First-principles data

At the r2SCAN level, MgAg3In (P21/c) shows an Ag 4d PDOS per atom integrated over occupied states of 9.8, an Ag 4d-band center vs. EF (occupied states) of -5.18 eV, an In 5s PDOS per atom integrated over occupied states of 1.5, an In 5s-band center vs. EF (occupied states) of -5.84 eV, an In 5p PDOS per atom integrated over occupied states of 2.9 and an In 5p-band center vs. EF (occupied states) of -3.06 eV.